Calculated properties

Q: What does PBEsol give for CaRhCoP<sub>2</sub> [I-4m2] (biaxially strained by +1.5% in the (100) plane, cell otherwise fixed) (remark: doubtful)?
A: The energy relative to the unstrained cell is 5.698 meV/atom.

Task: estimate the r2SCAN result for chalcopyrite ZnSnSb<sub>2</sub> (-1.5% [100] uniaxial strain).
Answer: energy relative to the unstrained cell 1.078 meV/atom and uniaxial stress, positive in tension -0.715 GPa

Task: estimate the PET-OMat-S (machine-learned potential) result for Fe<sub>3</sub>Al [Fm-3m] (-3.6% [111] uniaxial strain).
Answer: energy relative to the unstrained cell 15.26 meV/atom and uniaxial stress, positive in tension -12.12 GPa

Task: estimate the MACE-MPA-0 (machine-learned potential) result for Ni2GeO4 [Fd-3m] (-3% uniaxial strain along [110]).
Answer: energy relative to the unstrained cell 7.056 meV/atom and uniaxial stress, positive in tension -7.437 GPa

Task: estimate the PET-OMAD-S (machine-learned potential) result for TiZrN2 [C2/m] (+1.6% uniaxial strain along [010], other dimensions held).
Answer: energy relative to the unstrained cell 3.405 meV/atom and uniaxial stress, positive in tension 6.288 GPa

Task: estimate the MACE-MPA-0 (machine-learned potential) result for L12 Fe<sub>3</sub>Ga (+1% [110] uniaxial strain).
Answer: energy relative to the unstrained cell 0.377 meV/atom and uniaxial stress, positive in tension 0.946 GPa

Task: estimate the CHGNet 0.3.0 (machine-learned potential) result for Mn<sub>2</sub>CoSi<sub>3</sub> [Cmmm] (+4.5% [100] uniaxial strain).
Answer: energy relative to the unstrained cell 5.169 meV/atom and uniaxial stress, positive in tension 2.770 GPa

Task: estimate the PBEsol result for ordered SnS<sub>0.5</sub>Se<sub>0.125</sub>Te<sub>0.375</sub> [C2/m] (+2% [001] uniaxial strain).
Answer: energy relative to the unstrained cell 1.766 meV/atom and uniaxial stress, positive in tension 1.087 GPa